Simulation summary

adsorbed Ta(NH2)Br5 species on the N-terminated (10-11) facet of ε-phase TaN
functional: rev-vdW-DF2
remark: some starts fell apart, so it may be short-lived
shortest bond from adsorbate Br to surface Ta: 2.66 Å
longest Ta-Br bond length within the adsorbate: 3.10 Å
Ta-N bond length within the adsorbate: 1.94 Å
N-H bond length within the adsorbate: 1.02 Å